DFT results

At the HISS level, Sn on Si's site near the interface of pseudomorphic Si0.75Ge0.25 on Si(001) (2.0 Å into the Si from interface 1, at a site bonded to 4 Si) (remark: one site in one model; shallow levels aren't counted) shows a q (E$_{VBM}$ ≤ E$_{F}$ ≤ E$_{CBM}$, Si$_{0.75}$Ge$_{0.25}$) of 0.00 e. At the PBEsol ΔSCF on r2SCAN+rVV10 geometries level, a C atom (in C2H5S; bonded to 2 H, C and S) of reacted EtSH (split into C2H5S (on Zr) and H (on O)) on bare m-ZrO$_{2}$(001) surface (adsorption density 0.93 nm⁻²) (remark: its lab check passed, but had no case like this; the surface is metastable, as it has a lower form; other products may be lower) shows a C 1s BE (vs. E$_{vac}$ of the adsorbate-free surface, one-point calibration to experiment) of 290.31 eV. At the LAK on r2SCAN geometries level, an O atom (neighbours Zn at 1.90 Å (which has 2 O), Zn at 2.00 Å (4 O), Zn at 2.07 Å (4 O), In at 2.12 Å (5 O); 2.78 Å from the defect) at an O vacancy holding one H (charge 0; as H on metal; the missing O was bonded to 1 In and 3 Zn; nearest metals Zn at 2.0 Å, Zn at 2.3 Å, Zn at 2.3 Å, In at 2.4 Å and Zn at 2.7 Å) in amorphous indium zinc oxide with an atomic In:Zn ratio of 1:2 (remark: not checked against measurements; a learned potential made the glass; it may ionize in a larger cell; this form is never the stable one in HSE06) shows an isotropic component of the ¹⁷O hyperfine tensor of -74.0 MHz, an oxygen-17 principal hyperfine parameter A of smallest magnitude of -60.0 MHz, an intermediate-magnitude principal component of the oxygen-17 hyperfine interaction of -60.0 MHz and an oxygen-17 principal hyperfine parameter A of largest magnitude of -101 MHz. According to HSE, O-vacancy defect near the interface of an amorphous La$_{2}$O$_{3}$ film on amorphous HfO$_{2}$ (z = 2.3 Å into a-La$_{2}$O$_{3}$ (z = 0 at interface 1), bonding neighbors: 4 La) (remark: one site in one model) has a spin-only total magnetic moment of the supercell, charge state +2 of 0.00 Bohr magnetons and a minimum lanthanum–lanthanum separation across the vacancy in the +2 charge state of 3.72 Å. At the PBEsol ΔSCF on r2SCAN+rVV10 geometries level, a surface Mg atom (bonded to 5 O; 2.2 Å below the adsorbate-free surface's top heavy atom) beside intact adsorbed Mo(CO)6 on bare MgO(100) (coverage 0.71 per nm²) (remark: its lab check passed, but had no case like this; a bond of the surface opens) shows a magnesium 2p3/2 core-electron binding energy shift (ΔCEBE) from the same level in the substrate of 0.44 eV. According to DD-PBE0 on HSE06 geometries, $\mathrm{Sn_{In}}$–$\mathrm{V_{In}}$ in ZnGaInO$_{4}$ (No. 10) (Ga and Zn ordered in rows, charge -1, spin 1/2, on the In site with 6 O at a mean 2.19 Å and the In site with 6 O at a mean 2.19 Å, about C1 symmetry, nucleus: In with 6 O at 2.11 to 2.27 Å, 3.98 Å from the atom with the most spin) has an e²Qq/h of ¹¹⁵In of -143 MHz and a net spin within the atom's Voronoi cell of 0.000 electrons. At the ωB97X-D3(BJ) level, the transition state of the gas-phase protolysis Hf(N(CH3)2)4 + H2O2 → Hf(N(CH3)2)3(OOH) + HN(CH3)2 (singlet pathway) shows an interatomic distance R(H-N) of the incipient bond of 1.29 Å and a Mayer's bond order for the nascent hydrogen-nitrogen bond of 0.44. At the GGA-PBEsol level, the band of the bend of OH bonded to Si (mixed with the Si-O stretch of OH bonded to Si; the lower in wavenumber of 2 such; one mode per cell) at the reacting site after the step O-Hf(C5H5)(OH)2* + H2O → O-Hf(OH)3* + CpH (earlier: HfCp(NMe2)3 binds at O-H and loses NMe2 as HNMe2, then H2O replaces the grafted group's NMe2 with OH, releasing HNMe2 (twice)) on hydroxylated (101) face of α-cristobalite SiO$_{2}$ with 4.9 OH nm⁻² present as single silanols (supercell cross-section 1.6 nm²) (remark: not checked against measurements; the product may have lower forms) shows an out-of-plane IR intensity per cell of 20 km/mol. At the HSE level, an N vacancy with added H near the Al$_{2}$SiO$_{5}$/GaN(0001) interface (1.5 Å deep in GaN, interface 1, Ga-face (0001) GaN/Al$_{2}$SiO$_{5}$) (remark: one site in one model; one charge is only metastable; the passivant doesn't stay bonded at the defect; includes a wider rearrangement of the stack; its depth differs with its charge; this method missed its lab check) shows a thermodynamic charge-state transition energy (+2/+1) from the valence band top of GaN of 3.39 eV and a thermodynamic charge-state transition energy (0/-1) from the valence band top of GaN of 3.65 eV. At the r²SCAN level, Al substituting for Si at the coincidence interface of tetragonal MoSi$_{2}$(110) with Ru(0001) (1 solute per 1.24 nm², 7:19 surface unit cell match, twist angle 4.2°, Ru strain 1.6% and 1.3%) (remark: this method missed its lab check; an idealized interface, with no sites tried inside the Ru; the conductor would break within itself first) shows a Rice-Wang strengthening energy per solute atom (positive = strengthening, negative = embrittling), solute remaining on the MoSi$_{2}$ surface of -0.17 eV and a ΔW$_{sep}$ (solute on the MoSi$_{2}$ fracture surface) of -0.02 J/m2. At the transition-state theory on r2SCAN+rVV10 level, a single W adatom on Cu(100) with Pd in a quarter of its top layer (remark: not checked against measurements; functionals disagree on its spin; the added element's arrangement is assumed; the prefactor is assumed, and may be tenfold off) shows an adatom-surface atom exchange rate per path at 25 °C of 410000 s⁻¹, an adatom-surface atom exchange rate per path at 100 °C of 9.9e+06 s⁻¹, an adatom-surface atom exchange rate per path at 250 °C of 3.7e+08 s⁻¹ and an adatom-surface atom exchange rate per path at 400 °C of 2.7e+09 s⁻¹. At the DD-PBE0 on HSE06 geometries level, a $\mathrm{Ti_{Al}}$ center in wurtzite AlN (No. 186) (charge -1, spin 1, about C3v symmetry, nucleus: Al with 4 N at 1.83 to 1.90 Å, 3.15 Å from the atom with the most spin, mean of 6 alike) (remark: the isotropic part lacks core polarization) shows an a$_{iso}$(²⁷Al) of 8.39 MHz and a b(²⁷Al) = (A$_{∥}$ − A$_{iso}$)/2 of 0.66 MHz. According to TASK on r2SCAN+rVV10 geometries, HfS$_{2}$ (P-3m1) with 2.08% of the Hf sites occupied by Nb (3.1×10²⁰ cm⁻³) (bulk layered crystal, periodic array of neutral dopants, at the undoped r2SCAN+rVV10 lattice, site symmetry 2/m, no spin-orbit coupling) (remark: not checked against measurements; another form is close in energy, and other methods may prefer it) has a total magnetic moment per dopant of 1 Bohr magnetons, a Nb local moment of 0.71 Bohr magnetons and a magnetic moment on the ligands of Nb of -0.04 Bohr magnetons. At the ωB97M-V//ωB97X-D3(BJ) level, the exit-channel complex of the gas-phase SiF$_{4}$ + AlI$_{3}$ → SiF$_{3}$I + AlFI$_{2}$ ligand exchange (singlet spin state) (remark: not checked against measurements) shows a ΔH_298 with respect to the isolated reactants of 5.5 kJ/mol. At the rev-vdW-DF2 level, the reaction Sc(Me-amd)3* → Sc(CH3NC(CH3)NCH2)(Me-amd)2* + H* on Al/Sc-terminated Al3Sc(111) precovered with 2.0 Me-amd per nm² (2.03 nm² cell, Me-amd: N,N'-dimethylacetamidinate) (remark: this method missed its lab check on clean surfaces' barriers; the layer rearranges into a higher form than its reference, and a lower one may exist; it binds differently on the clean surface) shows an E$_{TS}$(covered) − E$_{TS}$(clean), both relative to the gas phase of 1.91 eV. According to HSE06//r2SCAN+rVV10, a single Si adatom on Si(100)-(2×1), with one Cl on each dimer atom (remark: the same calculation in r2SCAN+rVV10 missed its lab check on barriers; the adatom is metastable, as it's lower once it enters or rearranges the surface; it may sink or react before it hops; may depend on the cell and k-mesh) has a hopping diffusion barrier along the second easiest direction of 1.356 eV. At the PBEsol on rescaled r2SCAN geometries level, an additional H atom in a-Ru$_{80}$P$_{20}$ (mean over sampled cells, zero-point vibrations neglected) (remark: the same calculation in r2SCAN missed its lab check on diffusion barriers; for H in metallic glasses such barriers are mostly above the measured ones; a learned potential made the glass) shows an energy barrier to permeation per permeating atom measured from gas-phase H$_{2}$ of 0.50 eV and a diffusion activation energy of 0.71 eV. According to r2SCAN+rVV10//rev-vdW-DF2, the CH$_{2}$CH$_{2}$NH$_{2}$ adsorbate on the Co/Si-terminated CoSi$_{2}$(110) facet (remark: the same calculation in rev-vdW-DF2 missed its lab check) has a formation energy w.r.t. CH$_{4}$(g) + NH$_{3}$(g) + H$_{2}$(g) of 0.60 eV. At the RPBE//rev-vdW-DF2 level, the reaction Ni(tmeda)Cl2* + SiH3* → Ni(tmeda)Cl* + SiH3Cl* on Ni/Si-terminated NiSi(010) (axes b < a < c) (tmeda: tetramethylethylenediamine) (remark: this method puts whole depositions too far uphill; a pose with a barely broken bond is lower; may include a sideways shift of the top layer, which this method favours) shows an energy of reaction with all species adsorbed separately of -0.19 eV. At the harmonic transition-state theory on r2SCAN+rVV10//rev-vdW-DF2 level, the Langmuir–Hinshelwood step HCl* + O* → OH* + Cl* on Al-terminated Ni$_{2}$Al$_{3}$(10-11) (remark: the same calculation in rev-vdW-DF2 missed its lab check on barriers) shows a log10(k$_{f}$/s⁻¹) at 200 °C, per site at unit coverages of 12.0, a log10(k$_{f}$/s⁻¹) at 300 °C, per site at unit coverages of 11.9, a log10(k$_{f}$/s⁻¹) at 400 °C, per site at unit coverages of 11.9 and a lg(k$_{rev}$/s⁻¹) at 300 °C, site-normalised, unit coverages of 0.2. According to r2SCAN+rVV10//rev-vdW-DF2, the surface reaction N$_{2}$H$_{4}$(ads) → 2 NH$_{2}$(ads) on Rh(111) with 1.9 EtCp per nm² coadsorbed (cell cross-section 1.57 nm^2) (remark: the same calculation in rev-vdW-DF2 missed its lab check on clean surfaces' barriers; the slab's lower magnetic state isn't used; the clean surface's cell may differ in width) has an E$_{TS}$(covered) − E$_{TS}$(clean), both relative to the gas phase of 0.51 eV. According to HSE06 ΔSCF, an O atom (bonded to 1 Si at 1.71 Å and 2 Hf at 2.11 to 2.17 Å; 3.4 Å from the defect's centre; at the interface) at interstitial H (charge +1; 1.5 Å into the amorphous SiO2 from the interface) in a stack of monoclinic HfO2(001) on amorphous SiO2 (remark: atoms' shifts narrowly missed their lab check; one small model of the interface) has an E$_{B}$(O 1s) − mean E$_{B}$(O 1s, interior of defect-free monoclinic HfO$_{2}$) of 0.56 eV. At the TASK level, an S vacancy near the interface of amorphous SiO2 on monolayer MoS2 (1.5 Å into the monolayer MoS2 from interface 1, at a site bonded to 3 Mo) (remark: one site in one model; one charge is only metastable; a nearby site is lower; a lower state of another sort isn't counted; includes a wider rearrangement of the stack; not converged with the cell's size; a broken-symmetry spin state; the same calculation in HSE06 missed its lab check) shows an ε(-1/-2) − E$_{VBM}$ (monolayer MoS$_{2}$) of 2.14 eV. At the r²SCAN level, the pair formed by an off-center F_Mo substitutional defect and an interstitial B atom in Mo (No. 229) (supercell size: 108 sites) (remark: not checked against measurements; may include binding to the vacancy beside F; the interaction reaches far, so further shells and periodic images may matter) shows a binding energy (most stable structure identified, positive for attraction and negative for repulsion) of 1.971 eV. According to PBE0-D3(BJ)/SMD//B3LYP-D4, neutral Si–N hydrolysis of SiF$_{3}$-N(SiH$_{3}$)$_{2}$ (Si3N4 cluster model) in water (associative route in pure H₂O, 2 explicit waters in addition to the reactants) (remark: this method missed its lab check; ωB97M-V's Si-N barriers are far below those from measured etch rates) has a Gibbs free energy barrier at 25 °C (largest rise from the reactants or any preceding minimum) of 48.1 kJ/mol and a log10 k (Eyring, per bond, k in s⁻¹, 25 °C, pure water) of 4.4. According to ωB97X-D3(BJ), gas-phase silyl group transfer between ZnCl$_{2}$ and Si$_{2}$Cl$_{6}$ producing Zn(SiCl$_{3}$)Cl and SiCl$_{4}$ has an internuclear separation of the reacting Zn–Cl bond in the first reactant of 2.08 Å, a Mayer bond order (MBO) of the reactive Zn–Cl bond in the first reactant of 1.10, a Hirshfeld partial charge on the Zn atom of the first reactant of 0.56 e, a length of the reacting Si–Si bond in the second reactant of 2.31 Å, a bond order (Mayer) of the second reactant's Si-Si bond involved in the reaction of 0.90 and a partial atomic charge (Hirshfeld) on the reacting silicon of the second reactant of 0.24 e. According to B3LYP-D4/C-PCM with no outer waters, the neutral complex [MoO(C$_{2}$H$_{4}$NO$_{2}$)(OH)$_{2}$(H$_{2}$O)] in water (distorted octahedral, doublet, ligand bound by 1 amine N and 1 carboxyl O; ligand, in any protonation state: glycinate) has a highest ν$_{harm}$ of 3801 1/cm. At the r²SCAN level, a near-interface Ge dangling bond with two Si and one Ge back-bonds at SiO$_{2}$ on strain-relaxed Si$_{0.5}$Ge$_{0.5}$(001) (0.5 Å into the Si0.5Ge0.5 from interface 2, total charge 0, reaction: Ge• + H2O → Ge-OH + H) (remark: one path at one site in one model; the released atom ends up bonded, not free; not checked against measurements) shows an E$_{a}$,fwd of 1.18 eV, a barrier height for the reverse reaction of 0.86 eV and a reaction energy of 0.32 eV. At the PBEsol ΔSCF on r2SCAN+rVV10 geometries level, a surface Si atom (bonded to Si and 4 Ti, and to Mo of the adsorbate; 0.1 Å below the adsorbate-free surface's top heavy atom; one of 2 alike) beside intact adsorbed MoCl5 on clean (001)-oriented C54 TiSi$_{2}$ surface (adsorption density 0.64 nm⁻²) (remark: its lab check passed, but had no case like this; the thin slab distorts; the surface is metastable, as it has a lower form; at best metastable, as a reacted form is lower) shows a Si 2p3/2 BE (vs. E$_{F}$, one-point calibration to experiment) of 99.35 eV and a silicon 2p3/2 core-electron binding energy shift (ΔCEBE) from the same level in the substrate of 0.20 eV. According to TASK on r2SCAN geometries, GaAlAs2 (P-4m2) with Cd on 6.25% of the Al sites (6.8×10²⁰ cm⁻³) (ordered alloy, periodic array of neutral dopants, at the undoped r2SCAN lattice, no spin-orbit coupling) (remark: the same calculation in HSE06 missed its lab check) has an optical m* for p-type carriers of 0.511 m₀ and an intraband plasma frequency of 1.36 eV. At the r2SCAN on r2SCAN+rVV10 geometries level, an unsupported 8-cation-layer HfO$_{2}$ (011) slab cleaved from the centrosymmetric orthorhombic Pbcn phase (Miller indices referred to a 4.9 × 5.7 × 5.2 Å cell, 3 H$_{2}$O adsorbed per 38 Å² surface cell on each side) (remark: not checked against measurements; sensitive to the arrangement of H) shows an absolute vacuum-level difference between the two surfaces of 0.01 eV. At the HSE06 (relaxed in HSE06) level, N$_{2}$ as a molecular interstitial in an amorphous oxide with cation composition In:Zn = 1:5 (relative to N$_{2}$ in the gas phase, for E$_{F}$ at the conduction band minimum) (remark: a learned potential made the glass; not checked against measurements; without dispersion) shows a σ(E$_{f}$) across void-adjacent sites for q = 0 of 0.49 eV.